Pt_i in amorphous Ta40W35Si25 (relaxed from the largest voids, mean over sites) was studied in r2SCAN meta-GGA (remark: a learned potential made the glass), where its net Bader charge on Pt at the saddle point of the lowest-barrier jump equals -1.71 e, its atoms-in-molecules (AIM) volume of Pt at the saddle of the easiest diffusion jump equals 20.7 Å^3, its atomic magnetic moment of Pt at the saddle of the minimum-barrier hop equals 0 μB and its distance between Pt and the closest neighboring atom at the saddle point of the lowest-barrier jump equals 2.37 Å. A Sc atom occupying a C lattice site in 4H-carborundum (4H polytype, hexagonal (h) C site, charge +3, 2 unpaired electrons, Sc relaxed off the site, like an interstitial beside a vacancy, no free-carrier scattering, 1e20 defects/cm³, averaged over directions) was studied in PBEsol (partly with r2SCAN force constants) + T-matrix and Boltzmann transport (remark: the same calculation in r2SCAN missed its lab check on dopants that give free carriers; the defect's scattering is probably a little low; leaves out scattering by the defect's spin or reorientation; from a small supercell, whose images affect the defect strongly), where its lattice thermal conductivity at 300 K with a boundary scattering length of 20 nm equals 19.9 W m⁻¹ K⁻¹, its lattice thermal conductivity at 300 K with a boundary scattering length of 100 nm equals 35.7 W m⁻¹ K⁻¹ and its lattice thermal conductivity at 300 K with a boundary scattering length of 1000 nm equals 57.1 W m⁻¹ K⁻¹. Within r2SCAN meta-GGA, a Zn atom (bonded to 5 O; 3.87 Å from the defect) at interstitial H (charge +1; as a hydroxyl; nearest metals Zn at 2.2 Å, In at 2.5 Å, Zn at 2.5 Å, In at 2.5 Å and In at 2.6 Å) in amorphous oxide with a metal composition of In:Ga:Zn = 5:1:6 (remark: not checked against measurements; a learned potential made the glass; without the cell's charged background, about 0.2 eV higher per unit of positive charge; with the core hole its sign may differ) is found to have an initial-state Zn 1s core-level binding energy shift relative to the Zn average in the defect-free film of 0.22 eV and a Zn 1s BE shift (initial state only, same atom, defective minus pristine) of 0.09 eV. the cleavage of the Si–N bond by aqueous H2F3⁻ in the Si(CH3)3-NHSiH3 cluster model of SiCN (3 further explicit waters, etchant at 1 mol/L, direct path with no adduct) was studied in LC-ωPBE-D3(BJ)/SMD//B3LYP-D4 (remark: this method missed its lab check), where its G(reactant complex) − G(separated reactants) at 25 °C equals 17.1 kJ mol⁻¹, its free energy of activation (ΔG‡) measured from the separate reactants for Si-N bond rupture accompanied by Si-F bond formation and hydrogen transfer at 25 °C equals 54.7 kJ mol⁻¹ and its G(product complex) − G(separated reactants) at 25 °C equals -1.7 kJ mol⁻¹. Cl at a vacancy of Nb near Nb on Al's site in triniobium aluminide (Nb3Al) in #223 was studied in RPBE (remark: not checked against measurements; the lattice has imaginary phonons in one or more functionals; may not be converged with the cell's size; may depend on the cell's size), where its ΔEf relative to substitutional Cl on the Al sublattice equals -0.73 eV. A vanadium atom occupying a Zr lattice site in monoclinic zirconium oxide in #14 (charge -1, spin 1, about C1 symmetry, nucleus: V with 7 O at 2.02 to 2.33 Å, part of the defect and with the most spin) was studied in r2SCAN on HSE06 geometries (remark: transition-metal guests' couplings missed their lab check; the orbital term is left out, and may be large), where its isotropic part of the ⁵¹V A tensor equals -112 MHz and its b(⁵¹V) (A∥ = a + 2b) equals 21.1 MHz. Within HSE06 on r2SCAN geometries, a Zn atom (neighbours O at 1.96, 2.01, 2.11, 2.15 and 2.30 Å; nearest metal Ga at 2.86 Å; 4.2 Å from the defect) at an O vacancy holding one H (charge 0; as H on metal; the missing O was bonded to 2 Ga and 1 Zn; nearest metals Ga at 1.8 Å, Ga at 1.9 Å, Zn at 3.3 Å, Ga at 3.3 Å and Ga at 3.3 Å) in amorphous gallium-zinc oxide (2:1 Ga:Zn) (remark: not checked against measurements; a learned potential made the glass; the structure isn't a minimum in HSE06; it may ionize in a larger cell; the isotropic part lacks core polarization; this form is never the stable one in HSE06) is found to have a Fermi contact term a_iso for ⁶⁷Zn of 11.6 MHz, a smallest-magnitude ⁶⁷Zn A-tensor principal component of 11.2 MHz, a principal value of A(⁶⁷Zn) with the second-largest magnitude of 11.4 MHz and a ⁶⁷Zn HFC tensor principal value of greatest magnitude of 12.2 MHz. A Si atom occupying a Hf lattice site complexed with a C atom occupying an O lattice site in monoclinic hafnium dioxide in #14 (on the O site with 4 Hf neighbours at a mean 2.20 Å, net spin 0 μB at charge 0 and 1 μB at charge -1) was studied in r2SCAN meta-GGA (remark: it has rearranged away from the named sites; one charge is never the lowest (negative U); a lower electronic state was found; one vibration describes it poorly; from an extrapolated curve; such barriers missed their lab check, and real ones can be far lower), where its classical electron-capture energy barrier from the crossing of the configuration-coordinate curves, initial charge 0 equals 0.05 eV and its Marcus activation energy for electron capture by the defect in charge state 0 equals 0.00 eV. A P atom occupying a Si lattice site complexed with a F atom occupying an O lattice site in zircon-type ZrSiO4 (charge 0, atom: P with 3 O at 1.57 to 1.59 Å and 1 Si at 2.34 Å, part of the defect) was studied in HSE06 ΔSCF on r2SCAN geometries (remark: such values missed their lab check, which had only other elements), where its ΔEB(P 2p) relative to P_Si (q = +1) equals -2.42 eV. Within r2SCAN meta-GGA, an ordered alloy with Ge on 1 of 16 Cu sites in Cu in Fm-3m (neutral Cu15Ge cell of symmetry Im-3m, in tension along [110], other stresses relaxed) (remark: not checked against measurements; earlier instabilities weren't tested) is found to have a theoretical tensile strength, taken at the first true-stress peak of 4.87 GPa, an engineering strain at the peak of the tensile stress–strain curve of 7.5 % and a relative change in theoretical tensile strength σth vs. the pure host of -10.4 %. A Cr atom occupying an Al lattice site in zinc-blende aluminium arsenide (net spin 3 μB at charge 0 and 4 μB at charge -1) was studied in DD-r2SCAN (remark: from an extrapolated curve; such barriers missed their lab check, and real ones can be far lower), where its classical barrier to hole trapping by the defect in charge state -1, from configuration-coordinate curves equals 1.30 eV. the gas-phase oxidative addition NbHCp2 + NH3 → NbH2(NH2)Cp2 was studied in ωB97X-D3(BJ), where its ΔS of reaction at 1 bar and 298 K equals -176.4 J/(mol K) and its change in zero-point energy on reaction equals 9.7 kJ mol⁻¹. Within binary-encounter-Bethe (BEB) theory on G0W0 levels//ωB97X-D3(BJ), gaseous AlMe(nPr) (name: methyl(propyl)aluminium) (remark: not checked against measurements) is found to have a total electron impact ionisation cross-section at 8 eV of 0.186 Å², a total electron impact ionisation cross-section at 10 eV of 0.668 Å², a total electron impact ionisation cross-section at 12 eV of 1.34 Å², a total electron impact ionisation cross-section at 15 eV of 3.30 Å², a total electron impact ionisation cross-section at 20 eV of 7.13 Å² and a total electron impact ionisation cross-section at 30 eV of 12.2 Å². hydrolysis of the Si–N bond in the silicon nitride cluster model Si(OH)3-NHSiH3 by water in aqueous solution (1 further explicit water, in pure water, associative path) was studied in LC-ωPBE-D3(BJ)/SMD//B3LYP-D4 (remark: this method missed its lab check), where its G(reactant complex) − G(separated reactants) at 25 °C equals 15.3 kJ mol⁻¹, its Gibbs energy change at 25 °C on going from the separated reactants to transition state 1 (Si-O formation accompanied by 2 H transfers) equals 95.8 kJ mol⁻¹, its G(adduct intermediate) − G(separated reactants) at 25 °C equals 27.4 kJ mol⁻¹ and its G(product complex) − G(separated reactants) at 25 °C equals -13.6 kJ mol⁻¹. Within r2SCAN-D4//ωB97X-D3(BJ) (ωB97X-V for some structures), the gas-phase ligand exchange Ru(C2H5)Cp(CO)2 + Al(CH3)3 → Ru(C2H5)(CH3)(CO)2 + Al(CH3)2Cp (remark: not checked against measurements) is found to have a H(products) − H(reactants) at 298 K of 160.1 kJ mol⁻¹. solid Cr(C10H12O2)(CO)3 (C10H12O2 has SMILES CC1(c2ccccc2)OCCO1) (molecular crystal, space group P-1, 2 formula units per primitive cell) was studied in rev-vdW-DF2, where its crystal density equals 1.640 g/cm³ and its frequency of the lowest optical mode at the Γ point equals 30 cm^-1.